DFT results

Formula & Symmetry & System & Theory & Result \\
\hline
ordered RuSe₀.₅S₁.₅ & P2₁ & start: r²SCAN & GW (G0W0 from r2SCAN) & theoretical band-gap energy 0.88 eV \\
CuHg₁₂Cd₁₁O₂₄ & C2/m & - & r2SCAN & cell volume per atom 15.5 Å^3/atom \\